{"formula": "Nb2Cu3O8(010) surface", "sg": "P-1, triclinic", "case": "14.4 Å film", "xc": "r2SCAN", "remark": "not the ground state", "mean distance to the nearest neighbour [Å]": 1.870, "distance between the film's outermost nuclei [Å]": 13.38, "shortest distance between two atoms [Å]": 1.779}